First-principles data

Task: estimate the rev-vdW-DF2 on r2SCAN+rVV10 geometries result for Au adatom on a free-standing 1H-WSe2 monolayer containing a single top-layer Se vacancy (remark: not checked against measurements).
Answer: penetration barrier from above, relative to the landing site 5.44 eV and penetration barrier from below, relative to the landing site 3.50 eV

Q: What does r2SCAN+rVV10 give for AlN (wurtzite), Zn content 16.7% and Si content 16.7% of cation sites ((0001) epitaxial film, +1% biaxial strain, alloy modeled by one Al32Zn8Si8N48 SQS)?
A: The density is 3.749 g/cm^3, the effective polar phonon wavenumber perpendicular to c is 620 1/cm and the ω_eff,∥ of the polar phonons (∥ c) is 591 1/cm.

Task: estimate the ωB97X-D3(BJ) result for the gas-phase reaction SiCl(CH3)3 + Si(OH)(NH2)3 → Si(CH3)3(OSi(NH2)3) + HCl (second reactant: a molecular model of a silanol on nitride; surface modeled: silicon nitride).
Answer: r_Si–O (new bond in product 1) 1.65 angstrom, Mayer bond order (MBO) of the newly formed Si–O bond in the first product 1.10, Hirshfeld atomic charge of the silicon at the reaction centre in the first product 0.45 e, H-Cl distance (new bond, second product) 1.28 angstrom and MBO(H–Cl) for the new bond in the second product 0.99

Task: estimate the ωB97M-V//ωB97X-D3(BJ) result for the gas-phase dissociation InF2Br → InF2 + Br (remark: not checked against measurements).
Answer: 0 K bond dissociation energy 3.07 eV

Q: What does r²SCAN give for an O atom (bonded to 2 In and 1 Zn; to 2 In and 2 Zn without the defect; 2.38 Å from the defect) at an O vacancy holding one H (charge +1; as H on metal; the missing O was bonded to 1 In, 2 Ga and 1 Zn; nearest metals Ga at 1.8 Å, Zn at 2.0 Å, Ga at 2.3 Å, In at 2.6 Å and In at 3.3 Å) in amorphous 2:1:3 indium-gallium-zinc oxide (remark: not checked against measurements; a learned potential made the glass; without the cell's charged background, about 0.2 eV higher per unit of positive charge; with the core hole its sign may differ)?
A: The initial-state ΔBE(O 1s) vs. the O mean in the defect-free film is -0.31 eV and the initial-state O 1s core-level binding energy shift relative to the same atom in the defect-free structure is 0.05 eV.

Task: estimate the TASK on r2SCAN geometries result for Ti-doped InGaZnO4 (R3m, 6.25% of In sites, 7.7×10²⁰ cm⁻³) (Ga and Zn on separate crystal planes, periodically arranged neutral dopants, cell fixed to the undoped r2SCAN one, spin-orbit interaction omitted) (remark: not checked against measurements; dopant states pin the Fermi level, so the carrier count is an estimate).
Answer: rigid-band EF − E_CBM of the pure host at equal electron concentration 0.758 eV and g(EF) of the undoped host in the rigid-band model at equal electron concentration 1.3e+21 per eV per cm³

Task: estimate the r2SCAN+rVV10 result for a free-standing ZrO2 slab (parent phase: polar orthorhombic Pca21, orientation: (110), cation layers: 8) (bulk P along [001], H2O surface density of 2 per 37 Å² on each of the two faces) (remark: the same calculation in HSE06 missed its lab check; sensitive to the arrangement of H; the k-mesh can miss a band edge).
Answer: ionization energy from the bulk VBM averaged over both surfaces 6.67 eV

Task: estimate the r²SCAN result for Ge_W substitutional defect in amorphous W2N (averaged over sites) (remark: not checked against measurements; a learned potential made the glass; sites were chosen for an easy hop of the host's atom).
Answer: binding energy with an adjacent tungsten vacancy, positive when binding is favorable 0.26 eV

Q: What does HSE06 on r2SCAN geometries give for an O atom (bonded to 2 In and 2 Zn; 3.47 Å from the defect) at interstitial H (charge -1; as a hydroxyl; nearest metals Zn at 2.3 Å, In at 2.6 Å, In at 2.8 Å, Zn at 2.9 Å and In at 2.9 Å) in amorphous 5:1:6 indium-gallium-zinc oxide (remark: such values missed their lab check; a learned potential made the glass; it may ionize in a larger cell; metals trap two of the electrons, and in HSE06 such forms are almost never as stable as charge +1)?
A: The ¹⁷O C_Q is 3.19 MHz.

Task: estimate the r²SCAN result for an In atom (bonded to 5 O at 2.06 to 2.24 Å) in amorphous In-Ga oxide (In:Ga = 1:2) (defect-free, quenched sample 2) (remark: such values missed their lab check, which had only other elements; a learned potential made the glass).
Answer: quadrupole coupling constant C_Q of ¹¹⁵In 117 MHz and electric-field-gradient (EFG) asymmetry η 0.49

Q: What does HSE06 + Boltzmann transport with a constant mean free path give for body-centered tetragonal In (r2SCAN-relaxed structure) (remark: the same calculation in r2SCAN missed its lab check; the mean Hall coefficient's sign depends on the scattering that is assumed)?
A: The ordinary RH (B ∥ a, B → 0, 295 K) is -0.310 ×10⁻¹⁰ m³/C, the ordinary Hall coefficient R0 in the low-field limit (T = 295 K, H ∥ c, negative for electrons) is 0.963 ×10⁻¹⁰ m³/C and the 295 K ordinary Hall coeff. (low field, avg. over directions, − for electrons, + for holes) is 0.115 ×10⁻¹⁰ m³/C.

Task: estimate the HSE06 result for an O atom (bonded to 3 Al at 1.80 to 1.86 Å; 4.1 Å from the defect's centre; 2.8 Å into the amorphous Al2O3 from the interface) at interstitial H (charge -1; 0.1 Å into the amorphous HfO2 from the interface) in a stack of amorphous HfO2 on amorphous Al2O3 (remark: one small model of the interface; includes a wider rearrangement of the stack).
Answer: ground-state intrinsic atomic orbital (IAO) charge on the oxygen atom -0.89 e

Task: estimate the B2GP-PLYP-D3(BJ)//ωB97X-D3(BJ) result for H⁻ production by DEA to gas-phase SiHClBr2 with SiClBr2 as the neutral fragment (remark: not checked against measurements).
Answer: thermodynamic threshold energy at 0 K 3.17 eV

Q: What does HSE06 on r2SCAN geometries give for an O atom (bonded to 3 Ga; 3.18 Å from the defect) at an O vacancy holding one H (charge -1; as H on metal; the missing O was bonded to 3 Ga; nearest metals Ga at 1.3 Å, Ga at 1.6 Å, Ga at 2.6 Å, Ga at 3.5 Å and Ga at 3.5 Å) in amorphous Ga2O3 (remark: such values missed their lab check; a learned potential made the glass; metals trap two of the electrons, and in HSE06 such forms are almost never as stable as charge +1; the sign means little, as η is near 1)?
A: The ¹⁷O C_Q is 5.26 MHz.

Task: estimate the r2SCAN+rVV10 result for the etch step (*Ge)(*GeH)(*Si)Si(OH) + HF(g) → (*Ge)(*GeH)(*Si)SiF + H2O(g) (HF replacing OH) on Si0.5Ge0.5(100) surface with OH on the Si atom and H on the Ge atom of every dimer, on alternating sides of the dimer row (reacting Si initially bonded to O (1.66 Å), Si (2.36 Å), Ge (2.40 Å) and Ge (2.47 Å), breaking the 1.66 Å bond, cell area 1.22 nm²) (remark: its k-points omit Γ, so the gap may be too wide; one random arrangement of the alloy).
Answer: vacuum-referenced energy of the slab's lowest unoccupied state after reaction and desorption of any volatile product -3.42 eV

Task: estimate the unimolecular rate theory on ωB97M(2)//PBE0-D3(BJ) result for gaseous CH3C(CH3)O (10 Pa in a N2 background of 100 Pa) (remark: the same calculation in ωB97M-V missed its lab check on main-group rates; faster routes may be missing).
Answer: log10 of an upper bound on the summed rates of all one-step unimolecular decomposition channels in s⁻¹ at 100 °C -30.9, log10 of an upper bound on the summed rates of all one-step unimolecular decomposition channels in s⁻¹ at 200 °C -20.3, log10 of an upper bound on the summed rates of all one-step unimolecular decomposition channels in s⁻¹ at 300 °C -13.5, log10 of an upper bound on the summed rates of all one-step unimolecular decomposition channels in s⁻¹ at 400 °C -8.8 and T at which k_uni,max = 0.01 s⁻¹ (upper bound, all one-step unimolecular decomposition channels) 645 °C

Task: estimate the optB88-vdW//rev-vdW-DF2 result for Mo(N(CH3)2)4* → Mo(CH3NCH2)(N(CH3)2)3* + H* on Si-precovered Mo(110) (11.4 Si/nm²) (A = 1.75 nm²) (remark: the same calculation in rev-vdW-DF2 missed its lab check on clean surfaces' barriers; includes a transfer of charge that depends on the cell, and is probably overstated).
Answer: reaction barrier measured from the adsorbed reactant 0.56 eV

Task: estimate the RPBE result for interstitial C at the coincidence interface of tetragonal MoSi2(110) with Ti(0001) (0.71 nm² of interface per solute atom, supercell with 4:9 surface cells, rotation angle 0.1°, in-plane strains in Ti of 2.8% and 2.5%) (remark: the same calculation in r2SCAN missed its lab check; an idealized interface, with no sites tried inside the Ti; the conductor would break within itself first).
Answer: Rice-Wang ΔW_sep per solute, solute retained on the cleaved MoSi2 surface (< 0 embrittling) 0.95 eV

Task: estimate the harmonic transition-state theory on RPBE//rev-vdW-DF2 result for the reaction Rh(CH2CHCH2)3* + O* → Rh(CH2CHCH2)2* + CH2CH(CH2)O* on the Rh(211) surface (remark: a much lower path may exist; only an estimate, as no saddle converged).
Answer: log10 of the forward rate constant in s⁻¹ at 200 °C, per site at unit coverages -0.6, log10 of the forward rate constant in s⁻¹ at 300 °C, per site at unit coverages 1.8, log10 of the forward rate constant in s⁻¹ at 400 °C, per site at unit coverages 3.6 and log10 of the reverse rate constant in s⁻¹ at 300 °C, per site at unit coverages 4.1

Task: estimate the GGA-PBEsol result for a freestanding 0.71 nm (100) film of CoAl [Pm-3m] (5-atomic-layer slab with two Al-terminated surfaces) (remark: this method missed its lab check on elements' work functions).
Answer: work function Φ 3.68 eV

Q: What does HSE06 on r2SCAN+rVV10 geometries give for lutetium-doped wurtzite GaN (33.3% of cation sites) ((0001) epitaxial film, -3% biaxial strain, alloy modeled by one Ga32Lu16N48 SQS) (remark: this method missed its lab check)?
A: The theoretical band gap (counting any defect levels) is 3.40 eV.

Q: What does PBEsol + Boltzmann transport give for ScCo2Si2 [I4/mmm] (remark: the same calculation in r2SCAN missed its lab check)?
A: The electron-phonon resistivity at 295 K along [100] is 22.6 μΩ-cm, the c-axis phonon-limited resistivity at 295 K is 10.5 μΩ-cm and the direction-averaged phonon-limited resistivity at 295 K is 16.3 μΩ-cm.

Q: What does rev-vdW-DF2 give for CHC(CH)NCH on the Si-terminated (111) surface of CoSi2 (remark: this method missed its lab check)?
A: The E_form (ref. CH4(g), NH3(g), H2(g)) is 5.92 eV.

Q: What does harmonic transition-state theory on optB88-vdW//rev-vdW-DF2 give for CH3NH2_ads → CH3_ads + NH2_ads on Mo2N(001) (β phase, Mo/N surface termination) (remark: the same calculation in rev-vdW-DF2 missed its lab check on barriers)?
A: The log₁₀ of the forward rate constant kf (s⁻¹) at 200 °C is -7.6, the log₁₀ of the forward rate constant kf (s⁻¹) at 300 °C is -3.9, the log₁₀ of the forward rate constant kf (s⁻¹) at 400 °C is -1.3, the log10 of the reverse rate constant in s⁻¹ at 300 °C, per site at unit coverages is -8.6 and the log10 of the reaction probability per incident gas molecule at 300 °C is -8.1.